Computed values

When Li3PS4 (I-42m, No. 121) (gap: HSE06, wavelength: 193, period: 100, width: 30, height: 150) is calculated with r2SCAN with the gap of HSE06, with independent particles, the real part of the film's complex refractive index at 193 nm is 2.52 and the 193 nm k value of the film is 1.34.

When mullite-type Al2Ga2Bi2O9 (gap: HSE06, wavelength: 193, period: 100, width: 30, height: 150) is calculated with r2SCAN with the gap of HSE06, with independent particles, the real part of the film's complex refractive index at 193 nm is 2.53 and the 193 nm k value of the film is 0.88.

We ran r2SCAN+U with the gap of HSE06, with independent particles on ordered NiTa0.25Nb0.75SbO6 (P2, No. 3) (gap: HSE06, wavelength: 193, period: 100, width: 30, height: 150) and found that its real part of the film's complex refractive index at 193 nm is 2.30 and its 193 nm k value of the film is 1.20.

We ran r2SCAN with the gap of HSE06, with independent particles on brannerite-type V2ZnO6 (gap: HSE06, wavelength: 193, period: 100, width: 30, height: 150) and found that its real part of the film's complex refractive index at 193 nm is 2.07 and its 193 nm k value of the film is 1.24.